Computed values

* NiTiGe (P4/nmm, #129): DFT-r2SCAN (remark: doubtful) resistivity ρ at 300 K 43.1 μΩ cm
* CrB-type zirconium monosilicide: DFT (LDA) DOS within ~0.2 eV of EF 0.272 states/eV per atom, mean Fermi velocity ⟨vF⟩ 5.091 10⁵ m/s